## TiPdSi$_2$ (titanium palladium silicide) (Pmc2$_1$)
optB88-vdW results
N(E) within ~0.4 eV of E$_F$: 0.460 states/eV per atom

## Ga$_2$SSe, two-dimensional crystal
r2SCAN results
remark: doubtful
IP: 6.4 eV

## Mo-Ru-Ni compound MoRuNi (C2/m)
PBEsol results
ΔE$_f$: 0.1 eV atom⁻¹

## Ge$_2$SiN$_4$ (Pm)
HSEsol results
theoretical widest DOS gap near the Fermi level E$_F$: 4.413 eV
theoretical gap between the highest occupied and lowest unoccupied levels: 4.413 eV